DFT results

(111)-oriented polar orthorhombic Hf0.5Zr0.5O2 (space group Pca2_1) between short-circuited (0001)-oriented ruthenium electrodes, cation-ordered monodomain film of 6 cation layers, hcp Ru strained to the film lattice, sharp interfaces, P relative to cubic fluorite, top interface with 1/2 excess H per terminal cation, P toward the top electrode / PBEsol on r2SCAN+rVV10 geometries (remark: not checked against measurements) / shift in the top-electrode electron injection barrier, referenced to the stoichiometric interface: -0.10 eV
(001)-oriented polar orthorhombic Hf0.5Zr0.5O2 (space group Pca2_1) between short-circuited (110)-oriented tungsten electrodes, monodomain layer 8 cation planes thick, ordered cation sublattice, abrupt junctions, bcc W strained to be commensurate with the layer, P measured from cubic fluorite, F-rich upper interface (1/2 extra per outermost cation), polarized away from it / LDA on r2SCAN+rVV10 geometries (remark: not checked against measurements) / shift in the top-electrode electron injection barrier, referenced to the stoichiometric interface: -0.16 eV
(001)-oriented polar orthorhombic Hf0.5Zr0.5O2 (space group Pca2_1) between short-circuited (110)-oriented molybdenum electrodes, 8 cation planes thick, ordered alloy, bcc Mo strained to fit the film, abrupt single-domain model, polarization counted from cubic fluorite, with 1/2 O removed and 1/2 F added for each outermost cation at its top interface, polarized away from the top interface / PBEsol on r2SCAN+rVV10 geometries (remark: not checked against measurements) / shift in the top-electrode electron injection barrier, referenced to the stoichiometric interface: -0.07 eV